Sc2MgGe2 (P4/mbm, No. 127) by DFT (r2SCAN) => enthalpy of formation -0.77 eV/atom
Ra3CaSn2O6 (P-3m1, No. 164) by DFT (r2SCAN) => electron effective mass for density of states calculations 1.1 mₑ, effective conduction band density of states (300 K) 2.9e+19 cm^-3, energy of the next conduction band above the lowest one 2.01 eV, hole mass 0.97 mₑ, density of states effective mass of holes 1.1 mₑ, valence-band effective DOS at 300 K 2.8e+19 cm^-3
ErCo3B2 (P6/mmm, No. 191) by DFT (r2SCAN) => absorption cross section per unit volume of a small sphere in water from 400 to 700 nm 16 μm²/μm³, absorption cross section per unit volume of a small sphere in water from 700 to 1350 nm 4.7 μm²/μm³
SrMg2V2O8 (I41cd) by DFT (r2SCAN) => cell volume per atom 12.2 A^3/atom
MgHf3N (Cmcm, No. 63) by DFT (r2SCAN) => unscreened Drude plasma frequency ħω_p 3.18 eV, minimum Drude plasma frequency over polarization directions 1.83 eV, lowest plasmon frequency 15.39 eV, solar-weighted absorptance of an optically thick sample 48 %, T_vis of a 10 nm film 25 %, width of the hyperbolic region 0.00 eV
Sr5In2Sn (I4/mcm) by DFT (r2SCAN) => N(EF) with SOC 0.70 per eV per atom
BaSbO2Cl (Cmcm, No. 63) by r2SCAN shifted to the HSE06 gap => absorption threshold for vertical transitions at α = 1 μm⁻¹ 4.68 eV, calculated absorption edge offset above Eg 0.70 eV, absorption threshold for vertical transitions at α = 10 μm⁻¹ 5.09 eV, coefficient of direct absorption for 589 nm light 0.00 per μm, limiting efficiency of a 0.5-micrometre-thick solar cell based on the direct absorption spectrum 0.0 %
Sr2CaRhO6 (P2_1/c, No. 14) by DFT (r2SCAN) => Vzz(Sr) -4.16 ×10²¹ V/m², electric field gradient asymmetry η at the strontium nucleus 0.29, absolute value of eQV_zz/h at the strontium nucleus 30.7 MHz, highest Sr NQR frequency 5.08 MHz, Vzz(Ca) -0.36 ×10²¹ V/m², electric field gradient asymmetry η at the calcium nucleus 0.63
Ta5Nb6Pt (Immm, No. 71) by DFT (r2SCAN) => L* 82, CIELAB red-green coordinate a* 0.00, colour coordinate b* 6, CIELAB chroma C* 6
CsZnBr3 (C2/m, No. 12) by r2SCAN+rVV10 => first-order pressure coefficient of the electronic gap -33.0 meV/GPa, calculated change in band gap per unit volumetric strain 0.43 eV, calculated direct-gap volume deformation potential aV 0.43 eV, bulk modulus 13.0 GPa
Gd3Au7Sn3 (P63/m), 155Gd Mössbauer spectrum by DFT (r2SCAN) => Gd IS (vs. SmPd3 source) 0.53 mm/s, e²qQ for Gd -4.53 mm/s, Vzz(Gd) -10.3 ×10²¹ V/m², electric field gradient asymmetry η at the gadolinium nucleus 0.31
CoIr2 (Cm) by DFT (r2SCAN) => shear modulus G 157 GPa, Young modulus 403 GPa, Poisson's ratio ν 0.28, density 18.4 g/cm^3, bulk modulus 308 GPa, universal anisotropy index A^U 0.14
NiRhIr4 (P4/mmm, No. 123) by DFT (r2SCAN) => D(EF) 0.96 per eV per atom
Y6Rh2N (P21/c) by DFT (r2SCAN) => partial DOS of Y 4d states at EF per eV and Y atom 0.87, partial DOS of Rh 4d states at EF per eV and Rh atom 0.31, partial DOS of N 2p states at EF per eV and N atom 0.069
Cu2ZrTeS2 (C2/m, No. 12) by DFT (r2SCAN) => cell volume per atom 22.7 A^3/atom
LiSrN (Pnma, No. 62) by DFT (r2SCAN) => nearest-neighbour bond length d(Li–N) 2.07 Å, nearest-neighbour bond length d(Sr–N) 2.63 Å